Task: estimate the PBEsol result for O at the (11-22)[1-100] symmetric tilt grain boundary in hcp Ru (one solute atom per 0.95 nm²) (remark: the same calculation in r2SCAN missed its lab check).
Answer: segregation energy from an interstitial site in bulk Ru (negative if bound) (most stable site) -0.70 eV